formula  system  method  remark  ¹⁷⁷Hf Fermi contact hyperfine interaction [MHz]  dipolar ¹⁷⁷Hf hyperfine coupling constant T (A∥ = a$_{iso}$ + 2T) [MHz]
ferroelectric orthorhombic hafnium oxide  aluminum–aluminum complex (Al$_{\mathrm{Hf}}$–Al$_{\mathrm{Hf}}$), charge -1, spin 1/2, about C1 symmetry, nucleus: Hf with 7 O at 2.05 to 2.31 Å, 3.56 Å from the atom with the most spin  DFT-HSE06  this charge is never the stable one; the electron may be partly the host's own; the isotropic part lacks core polarization  -7.47  0.43